| formula | theory | valence band offset of the film with respect to the substrate [eV] | conduction band offset of the film with respect to the substrate [eV] |
|---|---|---|---|
| cubic IrP<sub>3</sub>(110) on a half-Heusler YNiSb(110) substrate | r²SCAN+rVV10 with HSE06 band edges | 0.45 | 0.75 |